migration of the N atom from a deeper site toward the Sc-terminated (010) surface of ScSi, a, b, c with c < a < b, 10.3 atoms of N per nm² adsorbed (6 per cell), weakest-bound atom's move from its most favourable site 2.15–4.3 Å below the surface to its most favourable site at most 2.15 Å below, the others remaining on the surface | rev-vdW-DF2 + harmonic transition-state theory (remark: not checked against measurements; a host atom moved far off its site) | log₁₀(k/s⁻¹) at 200 °C -0.3 | log₁₀(k/s⁻¹) at 300 °C 2.0 | log₁₀(k/s⁻¹) at 400 °C 3.6
H3PO4-assisted hydrolysis of the Ge–Si bond in the SiGe cluster model GeH(SiH3)(OH)-SiH3 in aqueous solution, 3 more waters included explicitly, 1 mol dm⁻³ etchant, proceeds directly with no adduct | ωB97M-V/SMD//B3LYP-D4 (remark: this method missed its lab check) | electronic energy of the pre-reaction complex with respect to the separated reactants -40.1 kJ mol⁻¹ | electronic energy of the first transition state relative to the separated reactants (Ge-O forms, Ge-Si breaks and H transfer) 114.9 kJ/mol | electronic energy of the first intermediate relative to the separated reactants (with the bond broken and a new group on the center) 118.7 kJ/mol | ΔE_elec of the H-transfer transition state TS2 vs. separated reactants 117.3 kJ mol⁻¹ | ΔEel(separated reactants → IM2, bond broken and new group on the central atom) 114.2 kJ mol⁻¹ | E(TS3) − E(separated reactants) for the step with 2 H transfers 119.0 kJ mol⁻¹
hydroxylated (-111) surface of monoclinic HfO2 with 2.3 terminal and 2.3 bridging OH groups per nm², Ta atom (in C16H40N4Ta; bonded to 4 N, and to O of the surface) of reacted Ta(NtBu)(NEt2)3 (turned into C16H40N4Ta (with H from the slab, on O)), adsorbed at an areal density of 0.57/nm² | r2SCAN ΔSCF on r2SCAN+rVV10 geometries (remark: its lab check passed, but had no case like this; its calibration, in a metal, may not carry over; other products may be lower; less sure for a transition metal in a compound) | Ta 4f7/2 BE (vs. E_vac of the adsorbate-free surface, one-point calibration to experiment) 29.26 eV
amorphous InGaZnO4 quenched at 3 K/ps, O atom (neighbours Ga at 1.82 Å (which has 4 O), Ga at 1.88 Å (4 O), In at 2.22 Å (6 O); 1.54 Å from the defect) at an O vacancy with one H 4.4 Å away (charge +1; as H on metal; the missing O was bonded to 2 Ga and 1 Zn; the metals nearest to the vacant site are Ga at 1.8 Å, Ga at 2.0 Å, Zn at 2.7 Å, Zn at 2.9 Å and Zn at 3.2 Å) | LAK on r2SCAN geometries (remark: such values missed their lab check; a learned potential made the glass) | NQCC C_Q for ¹⁷O 3.33 MHz | asymmetry ηQ of the quadrupole coupling tensor 0.45
5-atom cobalt cluster supported on β-Si3N4(10-10) bearing 4.5 NH2 and 4.5 NH per square nanometre, unreacted with the surface | rev-vdW-DF2 (remark: the same calculation in r2SCAN+rVV10 missed its lab check; may include a change of the surface itself; rests on an intact structure that is metastable against reacting with the surface; the flat form isn't level) | energy difference between heaped or upright and flat-lying structures (former minus latter) -1.12 eV
Nb4N3 [I4/mmm, No. 139], interstitial chlorine diffusion, via kick-out of N by Cl, along the fastest direction [001], p(Cl2) = 1 bar, assuming a dilute solution and no compound formation | r2SCAN+rVV10 + harmonic transition-state theory on rescaled r2SCAN geometries and vibrations (remark: not checked against measurements; the small cell strains the saddle, raising its energy; a lower path may have been missed) | log10 permeability in atoms/(m·s) at 100 °C -70.8 | log10 permeability in atoms/(m·s) at 400 °C -31.3 | log10 permeability in atoms/(m·s) at 800 °C -13.0
SiO2 on Si(110), O atom (bonded to 2 Si at 1.64 Å with an angle of 124°; 2.7 Å from the defect's centre; 3.6 Å into the amorphous SiO2 from the interface) at a Si dangling bond (backed by three O) with added OH (charge 0; 4.5 Å into the amorphous SiO2 from the interface) in a stack | r2SCAN ΔSCF on HSE06 geometries (remark: atoms' shifts narrowly missed their lab check; one small model of the interface) | O 1s binding energy shift with respect to the same atom without the defect 0.36 eV
the aqueous cleavage of the Si-O bond of Si(OH)3-OAl(OH)3⁻ (a cluster model of a silicate of Al) by H3PO4, 3 further explicit waters, etchant at 1 mol/L, associative path | PBE0-D3(BJ)/SMD//B3LYP-D4 (remark: this method missed its lab check; includes the metal's uptake of water; the metal may hold too few waters; forms with a further bridge, which can be much lower, were left out) | Gibbs free energy of the first transition state (Si-O bond formation) relative to the separated reactants at 25 °C 42.9 kJ mol⁻¹ | ΔG of the first intermediate (adduct) vs. separated reactants at 25 °C 26.5 kJ mol⁻¹
aqueous reduction half-cell reaction [GeF2(OH)2(H2O)2] + 2 H⁺ + 2 e⁻ ⇌ [GeF2(H2O)] + 3 H2O | ωB97M-V/SMD//B3LYP-D4 with 12 explicit outer waters (remark: the method's mean absolute error on like measurements is 0.19 V) | standard-state reduction potential referenced to SHE -0.14 V
pre-reaction complex of the gas-phase ligand exchange YCl3 + AlH(CH3)2 → YHCl2 + Al(CH3)2Cl, multiplicity: singlet | ωB97X-D3(BJ) | yttrium–chlorine distance for the bond that the reaction cleaves 2.56 Å | Y-Cl Mayer bond order (bond broken by the reaction) 0.62 | aluminum–hydrogen distance for the bond that the reaction cleaves 1.58 Å | Al-H Mayer bond order (bond broken by the reaction) 0.96 | Y–H distance (bond formed in the reaction) 4.31 Å | Mayer bond order (MBO) of the Y–H bond created during the reaction 0.00
Ir(111), with a quarter layer of O in fcc hollows (2×2), band of the bend of CH bonded to two C and Ir (mixed with the C-C stretch of CH bonded to two C and Ir; the 4th highest in wavenumber of 6 such; one mode per cell) at the reacting site after the step RuCp2 → Ru(C5H5)* + C5H5*, supercell cross-section 1.0 nm² | PBEsol (remark: not checked against measurements; the product may have lower forms) | IR intensity per cell with the field normal to the surface 0.4 km/mol
the reaction CH3C(O)CHC(CH2)O* → CH3C(O)CHCCH2* + O* on Si-terminated PtSi(011) (axes b < a < c) precovered with 15.8 Si per nm², 1.58 nm² cell | harmonic transition-state theory on r2SCAN+rVV10//rev-vdW-DF2 (remark: the same calculation in rev-vdW-DF2 missed its lab check on clean surfaces' barriers; the surface itself rearranges; the layer rearranges into a higher form than its reference, and a lower one may exist; the search may have missed a lower arrangement of the layer; the barrier may be too low, as DFT didn't follow the whole path) | log10 of the rate constant of the forward reaction in s⁻¹ at 200 °C 6.4 | log10 of the rate constant of the forward reaction in s⁻¹ at 300 °C 7.7 | log10 of the rate constant of the forward reaction in s⁻¹ at 400 °C 8.6 | common logarithm of the rate constant of the back reaction in s⁻¹ per site, at 300 °C and unit coverages -0.4
wurtzite AlN [P63mc], Sb on N's site, net spin 0 μB at charge 0 and 1 μB at charge -1 | DD-r2SCAN + one-dimensional multiphonon theory with HSE06 coupling (remark: such values missed their lab check badly, and real capture can be far faster) | direct NMP electron capture cross section, 300 K, charge state 0 5.3e-15 cm²
Ge(100)-(2×1):H, one H per surface dimer atom, reaction Ge-H* + Ti(OiPr)4 → Ge-OiPr* + TiH(OiPr)3 (ligand's swap with surface hydrogen), periodic surface cell, 1.28 nm² | r2SCAN+rVV10 | Ge–O distance for the bond formed in the reaction, in the product 1.79 Å
Rh [Fm-3m, No. 225], random distribution of Ga on the Rh sublattice, concentration of 2.9 per 100 host sites | PBEsol | density ρ 12.6 g/cm3 | volume dilatation referred to a perfect lattice of as many sites (uncertain by no less than 0.5 percentage points) 0.1 %
surface step Si3H8* + Br* → SiH3SiH2SiH2* + HBr* on the Mo/Si-terminated (110) surface of tetragonal MoSi2 | harmonic transition-state theory on optB88-vdW//rev-vdW-DF2 (remark: the same calculation in rev-vdW-DF2 missed its lab check on barriers; a bond is so stretched that an adsorbate may be little more than its pieces) | common logarithm of the rate constant of the back reaction in s⁻¹ per site, at 300 °C and unit coverages 12.9
an extra Ir atom in amorphous Na2Si2O5, charge -1, Fermi level at mid-gap, mean over cells' lowest sites | HSE06 on r2SCAN geometries (remark: not checked against measurements; a learned potential made the glass) | dissolution energy with respect to a free Ir atom -1.48 eV
InP [F-43m], perfect screw dislocation, Burgers vector 1/2⟨110⟩, line along ⟨110⟩, core structure: glide set, reconstructed with a double period, dipole array with cores 20 Å apart | dielectric-dependent r2SCAN hybrid on r2SCAN geometries (remark: the same calculation in r2SCAN missed its lab check; the lowest core is split in two, so its energy depends on the cell) | relative core energy ΔE_core (vs the r2SCAN ground-state core) 0.014 eV/Å
O interstitial defect in amorphous In2O3, at a site where it relaxes in charge state 0 to a peroxide ion, with O–In bonds of 2.17, 2.46 and 2.46 Å on one O and 2.12 and 2.22 Å on the other | r2SCAN (remark: a learned potential made the glass; not checked against measurements, and a related check on crystals missed; the RPA puts such levels lower in energy; one site in one model; may include the glass's own relaxation; includes a lasting rearrangement of the glass) | transition level ε(0/-2) measured down from the CBM 0.62 eV
clean (110)-oriented GaAs surface, O atom (bonded to H and O, and to Ga of the surface) of intact adsorbed H2O2, adsorbed at an areal density of 0.74/nm² | PBEsol ΔSCF on r2SCAN+rVV10 geometries (remark: its lab check passed, but had no case like this; at best metastable, as a reacted form is lower; less sure, as electrons probably drifted into a level that the hole pulls down) | O 1s BE (vs. E_vac of the adsorbate-free surface, one-point calibration to experiment) 538.67 eV
amorphous In-Ga-Zn-O (In:Ga:Zn = 2:3:1), metal atom (of those within 4 Å) whose 1s level changes most at interstitial H (charge +1) | HSE06 on r2SCAN geometries (remark: such values missed their lab check; a learned potential made the glass; some sites include a lasting rearrangement of the glass) | site-averaged magnitude of the ⁷¹Ga NMR quadrupolar coupling C_Q (20 such Ga sites) 18.5 MHz | ⁷¹Ga nuclear quadrupole coupling constant C_Q (smallest absolute value, 20 sites with Ga in that position) 5.0 MHz | magnitude of the strongest ⁷¹Ga NMR quadrupolar coupling C_Q among 20 such Ga sites 36.0 MHz | 1σ width of the distribution of ⁷¹Ga quadrupolar coupling magnitudes C_Q over 20 sites where that atom is gallium 7.0 MHz | average absolute ⁷¹Ga C_Q of the 16 Ga sites with 4 O bonds 20.0 MHz | average absolute ⁷¹Ga C_Q of the 3 Ga sites with 5 O bonds 9.9 MHz
diamond cubic Si [Fd-3m], As on Si's site next to Pt on Si's site, net spin 0 μB at charge +1 and 1 μB at charge 0 | HSE06 | mass-weighted atomic displacement between the relaxed +1 and 0 charge states 1.63 amu^½ Å | maximum atomic displacement between charge states +1 and 0 0.11 Å
amorphous Ti42Si8N50 with one added B atom, relaxed from the largest voids, site-averaged | r2SCAN (remark: not checked against measurements; a learned potential made the glass) | heat of solution relative to bulk B 0.23 eV
amorphous SiO2 surface model (OH coverage = 4.1 nm⁻²), band of the bend of OH bonded to Si (the lower in wavenumber of 2 such; 3 modes per cell) at the reacting site before the step O-H* + O-Ru(C5H5)* → (O)2Ru* + CpH (earlier: RuCp2 binds at O-H and loses Cp as CpH), supercell cross-section 1.5 nm² | PBEsol (remark: not checked against measurements; one small patch, and a learned potential made the glass; rough, from few k-points) | infrared band strength per cell, summed over the two in-plane axes 690 km/mol
the reaction CH3C(CH)CH3* → CH3C(C)CH3* + H* on Si-terminated Mo5Si3(110) | r2SCAN+rVV10//rev-vdW-DF2 (remark: not checked against measurements) | reaction energy relative to isolated adsorbed species, without coadsorbate interactions -0.36 eV
InAlP2 [P-4m2, No. 115], potassium on the indium site (K_In), μi = μi(pure element) for every species | HSE06 (remark: not checked against measurements) | midgap formation energy 3.29 eV | favoured charge state with the Fermi energy at the middle of the band gap -1 e | formation energy at the VBM for charge state +1 3.19 eV | formation energy at the VBM for charge state 0 3.61 eV | formation energy at the VBM for charge state -1 4.42 eV | formation energy at the VBM for charge state -2 5.60 eV
amorphous In-Ga-Zn-O (In:Ga:Zn = 1:3:6), O atom (bonded to 2 In and 2 Zn; 2.44 Å from the defect) at interstitial H (charge -1; as a hydroxyl; nearest metals Zn at 2.6 Å, Zn at 2.6 Å, Zn at 2.6 Å, Ga at 2.7 Å and Zn at 2.7 Å) | r2SCAN (remark: not checked against measurements; a learned potential made the glass; metals trap two of the electrons, and in HSE06 such forms are almost never as stable as charge +1; includes a lasting rearrangement of the glass; without the cell's charged background, about 0.2 eV higher per unit of positive charge; with the core hole its sign may differ) | initial-state O 1s core-level shift (CLS) from the mean O binding energy in the defect-free film 0.16 eV | O 1s binding energy shift without final-state effects, relative to the same atom in the absence of the defect 0.52 eV
galena (PbS) [Fm-3m, No. 225], interstitial argon (Ar_i) | HSE06 | closest argon–lead distance, charge state 0 2.93 Å
elementary step H2O* + Cl* ⟶ HCl* + OH* on Cl-precovered Mo(321) at 7.2 Cl per nm², cell cross-section 1.11 nm^2 | harmonic transition-state theory on rev-vdW-DF2 (remark: this method missed its lab check on clean surfaces' barriers) | 200 °C forward rate constant per site at unit coverages, log10(k/s⁻¹) 4.6 | 300 °C forward rate constant per site at unit coverages, log10(k/s⁻¹) 6.0 | 400 °C forward rate constant per site at unit coverages, log10(k/s⁻¹) 6.9 | common logarithm of the rate constant of the back reaction in s⁻¹ per site, at 300 °C and unit coverages 10.3
reaction Ru(cymene)(chd)* + O* → Ru(cyclo[C(CH(CH3)2)CHCHC(CH2)CHCH])(chd)* + OH* on Ru(0001) precovered with 5.0 O per nm², 1.59 nm² cell, chd: 1,3-cyclohexadiene, cymene: p-cymene | optB88-vdW//rev-vdW-DF2 (remark: the same calculation in rev-vdW-DF2 missed its lab check on clean surfaces' barriers; the clean surface's cell may differ in width) | ΔEa,app (covered − clean), with gas-phase reference states 0.80 eV
hexagonal La2O3, germanium on the lanthanum site (Ge_La), total magnetization (μB): 0 for q = -1, 1 for q = -2 | DD-r2SCAN (remark: one charge is never the lowest (negative U); such values missed their lab check) | Franck–Condon relaxation energy in charge state -1 after a vertical transition from charge state -2 2.09 eV
wurtzite GaN, beryllium–iron defect pair (Be_i–Fe_Ga), charge +2, spin 5/2, about Cs symmetry, nucleus: N with 3 Ga at 1.94 to 1.96 Å and 1 Fe at 1.96 Å, 1.96 Å from the atom with the most spin | DD-PBE0 on HSE06 geometries | isotropic hyperfine parameter A_iso of ¹⁴N 5.16 MHz | ¹⁴N anisotropic hyperfine constant b (A∥ = a + 2b) 0.99 MHz | ¹⁴N quadrupole coupling constant e²qQ/h -0.53 MHz | Voronoi spin population of the atom 0.189 electrons